Simulation summary

At the PBEsol level, Ba<sub>2</sub>AlAu (P3m1) shows a θ<sub>D</sub> from elastic constants of 74.91 K.
At the r²SCAN level, Ca<sub>3</sub>Pb<sub>6</sub>BiSb<sub>2</sub> (C2/m) shows a θ<sub>D</sub> from elastic constants of 135.2 K.
At the PBEsol level, ZrRh2Ag (P4/mmm) shows a θ<sub>D</sub> from elastic constants of 383.4 K.
According to PBEsol, NbIr<sub>2</sub>Cu (I4/mmm) has a θ<sub>D</sub> from elastic constants of 370.2 K.